## Fe2Ni (No. 62)
r2SCAN meta-GGA results
mean Bader charge on iron atoms: 0.20 e
mean Bader charge on nickel atoms: -0.39 e